Simulation summary

According to optB88-vdW on rev-vdW-DF2 geometries, an ordered monolayer of the silanetriol C6H7F9O3Si (O-H* + R-Si(OH)3 → O-Si(OH)2R* + H2O, R = 1H,1H,2H,2H-perfluorohexyl) on silanol-terminated alpha-quartz SiO2(0001) (9.7 OH nm⁻², all geminal) (molecules packed at 2.44 per nm², 1 to a cell) (remark: this kind of calculation missed its lab check; such changes were mostly too negative; the silanes aren't cross-linked) has a WF shift vs. uncoated substrate (flat-band vacuum-level step) of 1.00 eV. At the DFT (r2SCAN) level, the boron–oxygen complex (B(Si)–O(C)) in 4H-carborundum (4H polytype, +1 charge state, Si site with 4 C neighbors at 1.88–1.89 Å and C site with 4 Si neighbors at 1.88–1.90 Å) (remark: such values missed their lab check) shows an initial-state chemical shift of the C 1s binding energy with respect to the defect-free host, averaged over 3 atoms located 2.2 Å from the center of the defect of 0.51 eV, an initial-state chemical shift of the Si 2p binding energy with respect to the defect-free host, averaged over 3 atoms located 2.5 Å from the center of the defect of 1.29 eV, an initial-state chemical shift of the C 1s binding energy with respect to the defect-free host, averaged over 4 atoms located 3.2 Å from the center of the defect of 0.58 eV, an initial-state chemical shift of the C 1s binding energy with respect to the defect-free host, averaged over 2 atoms located 3.7 Å from the center of the defect of 0.49 eV, an initial-state chemical shift of the Si 2p binding energy with respect to the defect-free host, averaged over 3 atoms located 3.8 Å from the center of the defect of 0.33 eV and an initial-state chemical shift of the C 1s binding energy with respect to the defect-free host, averaged over 2 atoms located 4.0 Å from the center of the defect of 0.44 eV. According to HSE06 on r2SCAN geometries, a Zn atom (neighbours O at 1.93, 2.01, 2.03 and 2.07 Å; H at 2.02 Å; nearest metal Zn at 2.86 Å; 2.02 Å from the defect) at interstitial H (charge 0; as H on metal; nearest metals Zn at 1.7 Å, Zn at 2.0 Å, Zn at 2.0 Å, Zn at 2.7 Å and Zn at 3.1 Å) in amorphous In-Zn mixed oxide with a molar In-to-Zn ratio of 1:3 (remark: a learned potential made the glass; the structure isn't a minimum in HSE06; this form is never the stable one in HSE06) has a local s spin magnetization inside the PAW sphere of -0.006 electrons, a p component of the local spin magnetization in the PAW sphere of -0.004 electrons and a d-orbital spin population in the atom's PAW sphere of 0.016 electrons. At the ωB97M-V//r2SCAN+rVV10 level, HF on amorphous Al2O3 bearing 7.2 nm⁻² F (coverage 0.90 per nm², reacted: split into F (on Al) and H (on O), 1 F-H bond opened) (remark: not checked against measurements; one small patch, and a learned potential made the glass; the surface is metastable, as it has a lower form; other products may be lower) shows a reactive adsorption energy from the gas (negative if exothermic) of -1.78 eV. According to r2SCAN-D4//ωB97X-D3(BJ), the gas-phase ion-pair formation e⁻ + SiI(OMe)3 → SiI(OMe)2⁻ + OCH3⁺ (rearranged) + e⁻ (remark: not checked against measurements) has a thermochemical threshold E_th(0 K) of 10.03 eV. According to LAK + Boltzmann transport with a constant mean free path, CaSnZn (P63/mmc) (r2SCAN lattice parameters and atomic positions) (remark: the same calculation in r2SCAN missed its lab check; the mean Hall coefficient's sign depends on the scattering that is assumed; so anisotropic that a polycrystal's value can lie far from the mean) has a weak-field ordinary Hall coefficient at 295 K with the magnetic field along the a axis of -73.2 ×10⁻¹⁰ m³/C, a 295 K low-field ordinary Hall coefficient (B along c, electrons negative, holes positive) of -15.3 ×10⁻¹⁰ m³/C and a 295 K ordinary Hall coeff. (low field, avg. over directions, − for electrons, + for holes) of -53.9 ×10⁻¹⁰ m³/C. According to rev-vdW-DF2, the CHCHCHCCH adsorbate on Cu(111) has a shortest C-Cu distance (adsorbate C, surface Cu) of 2.03 Å, a longest intra-adsorbate C-H bond length of 1.11 Å and a longest C–C bond in the adsorbed species of 1.43 Å. At the r2SCAN with HSE06 band edges level, Ru on In's site in InAl7N8 (Cm) (an ordered alloy) shows an E_ZPL (hole capture, initial charge 0) of 2.98 eV, a structural relaxation energy after a defect of charge 0 captures a hole of 0.70 eV, an average phonon energy ⟨ħω⟩ for hole trapping at a defect of charge 0 of 80 meV, a lower bound to the Huang-Rhys S factor for hole capture at a centre in charge state 0 of 8.7, a crossing-point barrier for nonradiative multiphonon hole capture by the center in charge state 0 of 1.87 eV and a photoluminescence linewidth at 300 K for recombination of a valence-band hole with the defect in charge state 0 of 0.58 eV. According to DFT (r2SCAN), an O atom (bonded to 2 In, 1 Ga and 1 Zn at 1.95 to 2.29 Å) in low-density amorphous InGaZnO4 (4.75 g/cm³) (no defects, quench #4) (remark: such values missed their lab check; a learned potential made the glass) has a ¹⁷O C_Q of 3.15 MHz and an asymmetry parameter η of the electric field gradient tensor of 0.24. According to DFT (r2SCAN), an O atom (bonded to 2 In and 2 Zn; 3.81 Å from the defect) at interstitial H (charge +1; as a hydroxyl; nearest metals Zn at 2.3 Å, Zn at 2.3 Å, Zn at 2.7 Å, Zn at 2.7 Å and Ga at 2.8 Å) in amorphous multicomponent oxide with In, Ga and Zn cations in a mole ratio of 2:1:3 (remark: such values missed their lab check; a learned potential made the glass) has a ¹⁷O C_Q of -1.37 MHz and an asymmetry parameter η of the electric field gradient tensor of 0.76. According to ωB97M-V//ωB97X-D3(BJ), the gas-phase protolysis Pt(acac)2 + CH3OH → Pt(CH3O)(acac) + Hacac (Hacac: acetylacetone (enol), acac: acetylacetonate) (remark: this method missed its lab check on transition metals' reaction enthalpies) has a 298 K reaction enthalpy of 198.5 kJ mol⁻¹, a reaction Gibbs energy Δ_rG at 100 °C and 1 bar of 177.5 kJ mol⁻¹, a reaction Gibbs energy Δ_rG at 200 °C and 1 bar of 171.8 kJ mol⁻¹, a reaction Gibbs energy Δ_rG at 300 °C and 1 bar of 166.1 kJ mol⁻¹ and a reaction Gibbs energy Δ_rG at 400 °C and 1 bar of 160.4 kJ mol⁻¹. At the r2SCAN + Landauer transport level, interstitial F at the Σ7 (321)[-111] symmetric tilt grain boundary in CsCl-type NiAl (1.09 solute atoms/nm²) (remark: this method missed its lab check on pure metals' clean boundaries; may not be converged) shows a solute-induced increase in specific grain boundary resistance of 0.104 fΩ m², a resistance-area product of 0.843 fΩ m², a mean electron reflection probability of 46.8 % and a conductance per area from the Landauer formula of 0.5551 ×10¹⁵ S/m².